Calculated properties

According to LDA (VASP, on a learned potential's structure, mesh ang: 45), a Σ19(116) grain boundary in Mo (structure 2) with vacancies at both the loose and the tight site has a segregation energy per defect of -2.90 eV and a grain boundary energy (GBE) of 2.173 J/m^2. At the HSE06 (our DFT code, free layers: 2, k points: 12, layers: 4) level, a +4% strained Pt/Pt/Pd(111) slab with adsorbed O atoms shows an E_ads(O) from 1/2 to 1 ML of 0.18 eV.